When the (001) surface of Dion–Jacobson layered perovskite RbLaNb₂O₇ (P4/mmm) is calculated with DFT (r2SCAN), the surface energy γ is 0.26 J/m2.

When the (10-12) surface of Mg₂ZnO₃ (P-3m1) is calculated with DFT (r2SCAN), the surface energy γ is 1.00 J/m2.

When the (001) surface of barite-type barium selenate is calculated with DFT (r2SCAN), the surface energy γ is 0.40 J/m2.

We ran DFT (r2SCAN) on the (110) surface of alpha-cristobalite gallium orthophosphate and found that its surface energy γ is 1.00 J/m2.

We ran DFT (r2SCAN) on the (103) surface of Zr₃SiO₈ (I-42m) and found that its surface energy γ is 1.52 J/m2.

We ran r2SCAN+rVV10 on the (111) surface of La₂ZnBi₄ (P-4m2) and found that its surface energy γ is 0.84 J/m2.

When the (331) surface of Zr6Cu16Al7 (Fm-3m) is calculated with DFT (r2SCAN), the surface energy γ is 2.08 J/m2.

When the (111) surface of ZrCuSi2 (P4/nmm) is calculated with DFT (r2SCAN), the surface energy γ is 1.53 J/m2.

We ran DFT (r2SCAN) on the (11-20) surface of Mn₆GeSi (P-6m2) and found that its surface energy γ is 1.68 J/m2.

We ran DFT (r2SCAN) on the (001) surface of AlOF (Pnma) and found that its surface energy γ is 1.30 J/m2.

When the (20-21) surface of Hf₄GaC₂ (P6₃/mmc) is calculated with DFT (r2SCAN), the surface energy γ is 2.16 J/m2.

We ran DFT (r2SCAN) on the (40-1) surface of TiW₄ (C2/m) and found that its surface energy γ is 3.16 J/m2.

We ran DFT (r2SCAN) on the (100) surface of Cu₂CdIn₂Se₅ (Cm) and found that its surface energy γ is 0.46 J/m2.

We ran DFT (r2SCAN) on the (211) surface of BaPdO3 (Pm-3m) and found that its surface energy γ is 0.97 J/m2.

When the (010) surface of Hf₃NiC (Cmcm) (NSP calculation) is calculated with DFT (r2SCAN), the surface energy γ is 2.25 J/m2.

We ran DFT (r2SCAN) on the (113) surface of Co₆GaSn (P4/mmm) and found that its surface energy γ is 1.75 J/m2.

When the (11-20) surface of Bi₂TeS₂ (R3m) is calculated with r2SCAN+D4, the surface energy γ is 0.50 J/m2.

We ran DFT (r2SCAN) on the (131) surface of YNi₄Si (Cmmm) (NSP calculation) and found that its surface energy γ is 1.99 J/m2.

When the (112) surface of NaNi4Cd8 (I4/mmm) (no spin) is calculated with DFT (r2SCAN), the surface energy γ is 0.97 J/m2.

We ran DFT (r2SCAN) on the (11-20) surface of Sc₂Fe₃Si (P6₃/mmc) and found that its surface energy γ is 2.12 J/m2.

When the (11-1) surface of Hf₃SnO₈ (P2) is calculated with DFT (r2SCAN), the surface energy γ is 1.53 J/m2.

When the (113) surface of HfCuSiAs (P4/nmm) is calculated with DFT (r2SCAN), the surface energy γ is 1.50 J/m2.

We ran DFT (r2SCAN) on the (310) surface of CdZn₄S₅ (I-4) and found that its surface energy γ is 0.66 J/m2.

We ran DFT (r2SCAN) on the (111) surface of YCoSi₂ (Cmcm) (NSP calculation) and found that its surface energy γ is 1.62 J/m2.

We ran r2SCAN+rVV10 on the (110) surface of CuAu-I ordered InGaAs₂ (P-4m2) and found that its surface energy γ is 0.91 J/m2.

We ran DFT (r2SCAN) on the (0001) surface of Mn₄FeGe₃ (P-31m) and found that its surface energy γ is 1.27 J/m2.

We ran DFT (r2SCAN) on the (301) surface of Er₂MgSi₂ (P4/mbm) and found that its surface energy γ is 1.48 J/m2.

When the (10-13) surface of MoN (P63/mmc) is calculated with DFT (r2SCAN), the surface energy γ is 2.21 J/m2.

We ran DFT (r2SCAN) on the (101) surface of t-aluminum trifluoride and found that its surface energy γ is 1.06 J/m2.

When the (102) surface of BaIn6Sn (P4/mmm) is calculated with DFT (r2SCAN) (remark: perhaps lowered by a distortion), the surface energy γ is 0.47 J/m2.

When the (001) surface of WFeB (Pnma) is calculated with DFT (r2SCAN), the surface energy γ is 3.25 J/m2.

We ran DFT (r2SCAN) on the (010) surface of TiMo (Cmmm) and found that its surface energy γ is 2.33 J/m2.